When Hg8Cd7PdO16 (C2/m) (no spin) is calculated with HSE, the atomic volume is 16 Å³/atom.

We ran r2SCAN+rVV10 on Pb$_{2}$CdBr$_{6}$ (P$\bar{3}$1m, #162) and found that its ρ$_{calc}$ is 5.57 g/cc, its decomposition energy (negative if stable) is 38 meV per atom and its E$_{coh}$ per atom is 2.84 eV/atom.

We ran r²SCAN on the (021) La$_{2}$Mo$_{3}$O$_{12}$ surface (C2/c, #15) and found that its surface energy is 0.5 J/m2.

We ran r²SCAN on ThZr$_{2}$Fe$_{9}$ (R$\bar{3}$m, #166) and found that its modulus of rigidity is 78 GPa and its modulus of elasticity is 196 GPa.

When BaTeO3 (P21/m) is calculated with r²SCAN, the ρ$_{calc}$ is 5.54 g/cc, the decomposition energy (negative if stable) is -27 meV per atom and the E$_{coh}$ per atom is 4.66 eV/atom.

When CaRhIn$_{2}$ (Pnma, #62) is calculated with r²SCAN, the formation energy is -0.6 eV/atom.

We ran r²SCAN on CaCuF$_{4}$ (I4/mcm, #140) and found that its largest atomic magnetic moment is 0.77 Bohr magnetons, its magnetization is 0.00 T and its FM stabilisation energy against the most favourable competing order is -2 meV per magnetic atom.

When Au2ZnGa2 (P63/mmc) is calculated with r²SCAN, the ρ$_{calc}$ is 10.71 g/cc, the decomposition energy (negative if stable) is 37 meV per atom, the E$_{coh}$ per atom is 2.99 eV/atom and the N(E$_{F}$) is 0.32 per eV per atom.

We ran r²SCAN on RaZrO$_{3}$ (Pm$\bar{3}$m, #221) and found that its ρ$_{calc}$ is 7.93 g/cc, its decomposition energy (negative if stable) is -53 meV per atom and its E$_{coh}$ per atom is 6.65 eV/atom.

We ran r²SCAN on the (111) V$_{3}$Ga$_{2}$N surface (P4$_{1}$32, #213) and found that its surface energy is 2.0 J/m2.

We ran r²SCAN on Sr$_{2}$Cd$_{3}$Ga (Cm, #8) and found that its K$_{0}$ is 39 GPa.

We ran r²SCAN on the (10-11) surface of La3AgGeS7 (P63) and found that its surface energy is 0.7 J/m2.

We ran r²SCAN on ScPdZn (Cmcm, #63) and found that its net spin moment is 0.0 μB per atom.

We ran r²SCAN on the (10$\bar{1}$1) Cd$_{3}$Zn$_{12}$VSe$_{16}$ surface (R3m, #160) and found that its surface energy is 0.4 J/m2.

We ran HSE on Sr$_{9}$Cu$_{2}$Zn$_{4}$O$_{14}$ (C2/m, #12) and found that its calculated energy band gap is 3.6 eV.

We ran r²SCAN on ScNiAl (P$\bar{6}$2m, #189) and found that its formation energy is -0.6 eV/atom.

We ran r2SCAN+rVV10 on La3Cu2In3 (C2/m) and found that its formation energy is -0.5 eV/atom.

We ran r²SCAN on the (314) Mn$_{3}$Co$_{4}$Al surface (I4/mmm, #139) and found that its surface energy is 2.6 J/m2.

When PdSnS (P2$_{1}$3, #198) is calculated with r2SCAN+rVV10, the atomic volume is 19 Å³/atom.

We ran r2SCAN+U on Vac$_{\mathrm{V}}^{0}$ in IrVO$_{5}$ (Pnma, #62) (V-rich) and found that its defect formation enthalpy ΔH$_{f}$ is 9.9 eV.

We ran r²SCAN on dilute-limit Ir incorporation in Zr$_{3}$N$_{2}$ (R$\bar{3}$c, #167) and found that its iridium heat of solution is 1.28 eV, its Ir solution enthalpy at saturation is 3.26 eV and its ΔV$_{rel}$(Ir) is 20.1 Å³.

When Na$_{2}$SnSe$_{3}$ (Cc, #9) is calculated with r2SCAN+rVV10, the formation energy is -0.9 eV/atom.

We ran r2SCAN+rVV10 on BaY2MgO5 (Immm) and found that its atomic volume is 14 Å³/atom.

We ran r²SCAN on the (02$\bar{2}$1) PtSi$_{64}$ surface (R$\bar{3}$m, #166) and found that its surface energy is 1.5 J/m2.

We ran r²SCAN on SrZn$_{2}$N$_{2}$ (P$\bar{3}$m1, #164) and found that its formation energy is -0.4 eV/atom.

When Pd$_{2}$B (Pnnm, #58) is calculated with r²SCAN, the K$_{0}$ is 185 GPa.

When ZnRuO$_{4}$ (P2/c, #13) is calculated with r²SCAN, the formation energy is -1.1 eV/atom.

When Ba$_{7}$ZnAs$_{16}$S$_{32}$ (P1, #1) is calculated with HSEsol, the formation energy is -0.7 eV/atom.

We ran r²SCAN on a neutral O vacancy in FeRe2O8 (C2/m) and found that its ΔM$_{tot}$ per vacancy is 0.00 Bohr magnetons.

When praseodymium copper silicide (PrCu2Si) (No. 63) is calculated with r²SCAN, the modulus of rigidity is 38 GPa and the modulus of elasticity is 100 GPa.

We ran r²SCAN on La$_{12}$Y$_{11}$AlO$_{24}$(O$_{2}$)$_{12}$ (Cm, #8) and found that its net spin moment is 0.0 μB per atom.

We ran r²SCAN on TlYW$_{2}$O$_{8}$ (C2/c, #15) and found that its ε$_{elec}$ from r2SCAN is 4.70.